Computed values

Q: What does HSE06 give for a (100) film of potassium sodium vanadium oxide (KNa2VO4) (about 14 Å thick (on the ordered crystal's own axes), with Se for the outermost O)?
A: The ionization energy is 6.7 eV.

Task: estimate the LDA result for a sheet of Sn4PtS9Se (Cm) (1 layer) (remark: doubtful).
Answer: ionization energy 6.6 eV

Task: estimate the r2SCAN result for a (001) slab of cesium ytterbium iodide (CsYbI3) (Pnma) (12.5 Å film).
Answer: ionization energy 3.6 eV

Q: What does SG4 give for a sheet of Bi2Sb2Ga2Te9 (C2/m) (2 layers)?
A: The ionization energy is 4.7 eV.

Q: What does LDA give for the (11-20) surface of NaGeP (P63mc) (9.0 Å film)?
A: The ionization energy is 3.9 eV.

Task: estimate the HISS+SOC result for the AsGaInN (110) surface (Pmc2_1) (9.9 Å film).
Answer: ionization energy 5.8 eV

Q: What does PBEsol give for a (10-10) slab of sodium lanthanum selenide (NaLaSe2) (R-3m) (12.5 Å film)?
A: The ionization energy is 4.6 eV.

Q: What does r2SCAN+D3(BJ) give for a sheet of Hf2PtS3Se3 (Cm) (2 layers) (remark: doubtful)?
A: The ionization energy is 6.0 eV.

Task: estimate the PBEsol result for the Al2Ga2NP3 (010) surface (Cm) (7.3 Å film).
Answer: ionization energy 5.6 eV

Q: What does rev-vdW-DF2 give for the MgO6Si2Sn (001) surface (C2/c) (5.1 Å film)?
A: The ionization energy is 7.0 eV.

Q: What does HISS give for a sheet of 14H-I2Pb (P3m1) (3 layers)?
A: The ionization energy is 7.0 eV.

Task: estimate the MS-PBEl result for the (001) surface of Ba2GeO4 (I4/mmm) (19.4 Å film).
Answer: ionization energy 2.8 eV